Computed values

| compound | symmetry | theory | result |
|---|---|---|---|
| Tl3Cd2NiF9 | P-3m1 | r2SCAN+U | valence-band separation E_v1 − E_v2 within the VBM spin channel 0.00 eV |
| Rb2CeScSe4 | P2/m | r2SCAN+rVV10 | valence-band separation E_v1 − E_v2 within the VBM spin channel 1.45 eV; absolute energy difference between the majority- and minority-spin VBMs 1.46 eV |
| monoclinic Pu2CsBr6 | C2/m, no. 12 | r2SCAN+rVV10 | valence-band separation E_v1 − E_v2 within the VBM spin channel 0.39 eV |
| orthorhombic HfPdKF7 | Pnna, no. 52 | r²SCAN | valence-band separation E_v1 − E_v2 within the VBM spin channel 0.00 eV |
| tetragonal VCs2Cl5F | I4mm, no. 107 | r2SCAN+U+rVV10 | valence-band separation E_v1 − E_v2 within the VBM spin channel 0.18 eV |
| tetragonal Zn4Gd8Ba5O21 | I4/m, no. 87 | r²SCAN | valence-band separation E_v1 − E_v2 within the VBM spin channel 0.02 eV |
| monoclinic TaCoBaO5 | C2/c, no. 15 | r2SCAN+U | valence-band separation E_v1 − E_v2 within the VBM spin channel 0.00 eV |
| monoclinic MnKRbCl4 | P2_1/m, no. 11 | r2SCAN+U+rVV10 | valence-band separation E_v1 − E_v2 within the VBM spin channel 0.31 eV |
| Ba2CrNbO6 | Fm-3m | r2SCAN+U | valence-band separation E_v1 − E_v2 within the VBM spin channel 0.26 eV |
| triclinic W2AlNiO8 | P1, no. 1 | r2SCAN+U | valence-band separation E_v1 − E_v2 within the VBM spin channel 0.03 eV |
| monoclinic Pd3CuNa4O8 | C2/m, no. 12 | r²SCAN | valence-band separation E_v1 − E_v2 within the VBM spin channel 0.04 eV |
| orthorhombic Sn2MnSbSe5 | Cmc2_1, no. 36 | r2SCAN+rVV10 | valence-band separation E_v1 − E_v2 within the VBM spin channel 0.00 eV |